DFT results

* HfTiTe4 (P-4m2): r2SCAN mean atomic volume 28.9 A^3/atom
* SiGe7 (P-43m), (110) in-plane biaxial strain of +2%, no out-of-plane cell relaxation: Tersoff (force field) (remark: without LO-TO splitting) highest optical phonon frequency at Γ 396 cm⁻¹